Within r2SCAN, orthorhombic La3Ni2Zn2Si4 (Immm, #71) is found to have an elastic modulus c44 of 58.1 GPa, an elastic modulus c55 of 67.7 GPa and an elastic modulus c66 of 60.8 GPa.

Within r2SCAN, orthorhombic LaPdCuAl5 (Imm2, #44) is found to have a La 5d orbital occupancy per atom of 2.2, an EF-referenced center of mass of the occupied La 5d partial DOS of -2.43 eV, a La 4f orbital occupancy per atom of 0.2, an EF-referenced center of mass of the occupied La 4f partial DOS of -1.65 eV, a Pd 4d orbital occupancy per atom of 9.3 and an EF-referenced center of mass of the occupied Pd 4d partial DOS of -4.50 eV.

Within r2SCAN, orthorhombic InAsO3 (Pnma, #62) is found to have an As NQCC (absolute value) of 184 MHz and a highest ν_NQR(As) of 92.2 MHz.

trigonal Ta3NbGa2B2 (P3m1, #156) was studied in r2SCAN, where its CIE 1976 lightness equals 74, its CIELAB a* equals 1, its yellowness (b*) equals 2 and its colour coordinate C* (CIELAB) equals 3.

trigonal KMgAlH6 (P312, #149) was studied in r2SCAN, where its formation enthalpy equals -0.25 eV atom⁻¹.

rhombohedral K2CoBr6 (R-3m, #166) was studied in r2SCAN+U+rVV10, where its imaginary part of the dielectric constant due to interband transitions at 0.5 eV equals 12, its imaginary part of the dielectric constant due to interband transitions at 0.75 eV equals 16, its imaginary part of the dielectric constant due to interband transitions at 1 eV equals 9.6, its imaginary part of the dielectric constant due to interband transitions at 1.25 eV equals 2.8, its imaginary part of the dielectric constant due to interband transitions at 1.5 eV equals 1.1 and its imaginary part of the dielectric constant due to interband transitions at 2 eV equals 0.64.

Within r2SCAN, monoclinic Ba3Sr2Au4 (C2/m, #12) is found to have a ⟨V_Bader⟩(Ba) of 31.9 Å³, a ⟨V_Bader⟩(Sr) of 33.5 Å³ and a ⟨V_Bader⟩(Au) of 47.3 Å³.

Within r2SCAN, orthorhombic MnNi2Pt3 (Cmmm, #65) is found to have a partial DOS of Mn 3d states at EF per eV and Mn atom of 0.25, a partial DOS of Ni 3d states at EF per eV and Ni atom of 1.03 and a partial DOS of Pt 5d states at EF per eV and Pt atom of 0.44.

orthorhombic UFeB4 (Pbam, #55) was studied in r2SCAN, where its B 2p orbital occupancy per atom equals 2.4 and its EF-referenced center of mass of the occupied B 2p partial DOS equals -4.60 eV.

triclinic C22H30CoN12O8 (P-1, #2) was studied in r2SCAN+rVV10 shifted to the HSE06 gap, where its refractive index n at 46° from [010] (λ = 589 nm) equals 1.55, its refractive index at 589 nm nearly normal to the bc plane equals 1.72 and its refractive index at 589 nm at 41° to the c axis equals 1.78.

Within r2SCAN+rVV10 shifted to the HSE06 gap, tetragonal RaSr3Br8 (I4/mmm, #139) is found to have a direct optical absorption onset E_onset at 1 μm⁻¹ of 5.70 eV, a calculated absorption onset relative to the band gap of 0.38 eV, a direct optical absorption onset E_onset at 10 μm⁻¹ of 6.29 eV, an optical absorption coefficient for vertical transitions at a wavelength of 589 nm of 0.00 per μm and a η_max of an ideal 0.5 μm thick solar cell (direct transitions only) of 0.0 %.

Within r2SCAN+rVV10, monoclinic HfZrSe6 (Pm, #6) is found to have a formation enthalpy of -1.21 eV atom⁻¹.

Within r2SCAN, BaNi2Ir (R3m) is found to have a CIE 1976 lightness of 80, a CIELAB a* of 1, a yellowness (b*) of 4 and a colour coordinate C* (CIELAB) of 4.

orthorhombic Mg11Pd4Pt9 (Cmmm, #65) was studied in r2SCAN, where its cell volume per atom equals 15.6 Å³ per atom.

Within r2SCAN, orthorhombic Y3RhPt2ZnIn2 (Amm2, #38) is found to have a nearest-neighbour Rh–Zn distance of 2.60 Å, a nearest-neighbour Rh–In distance of 2.74 Å, a nearest-neighbour Pt–Zn distance of 2.83 Å, a nearest-neighbour Y–Rh distance of 2.90 Å and a nearest-neighbour Y–Pt distance of 2.95 Å.

Within r2SCAN, orthorhombic Hf3NbC4 (Cmmm, #65) is found to have an elastic modulus c11 of 534 GPa, an elastic modulus c12 of 115 GPa, an elastic modulus c13 of 138 GPa, an elastic modulus c22 of 572 GPa, an elastic modulus c23 of 114 GPa and an elastic modulus c33 of 535 GPa.

hexagonal Pb2(BO3)F (P6_3/m, #176) was studied in r2SCAN, where its mn* parallel to the (001) plane equals 1.1 m0 and its me* along c equals 0.42 m0.

Within r2SCAN, tetragonal LaMg2PtSn (I4mm, #107) is found to have a DOS at EF of 0.42 per eV per atom.

tetragonal Fe6AlSi (P4/mmm, #123) was studied in r2SCAN, where its cell volume per atom equals 11.8 Å³ per atom.

Within r2SCAN+rVV10, cubic Cs2TlSbCl6 (Fm-3m, #225) is found to have a density-of-states mass of conduction electrons of 1.1 m0, an effective density of states for electrons at room temperature of 2.8e+19 per cm³, an energy of the next conduction band above the lowest one of 0.00 eV, a valence-band hole effective mass of 0.16 m0, a hole DOS effective mass of 0.16 m0 and an effective DOS Nv (T = 300 K) of 1.6e+18 per cm³.

tetragonal Sc5Co4In (P4/mmm, #123) was studied in r2SCAN, where its bulk modulus B equals 91 GPa.

orthorhombic AgAl(SeO3)2 (Pna2_1, #33) was studied in r2SCAN, where its EFG Vzz (Ag) equals -6.52 ×10²¹ V/m², its ηQ(Ag) equals 0.75, its EFG Vzz (Al) equals -0.77 ×10²¹ V/m², its ηQ(Al) equals 0.28, its Al NQCC (absolute value) equals 2.74 MHz and its highest ν_NQR(Al) equals 0.810 MHz.

Within r2SCAN+U, triclinic PbCuF6 (P-1, #2) is found to have a maximum sphere-projected spin moment of 0.82 Bohr magnetons.

Within r2SCAN, tetragonal CaCo4P2 (P4_2/mnm, #136) is found to have a logarithmic volume derivative of the magnetic moment of 4.17 and a bulk modulus of 121 GPa.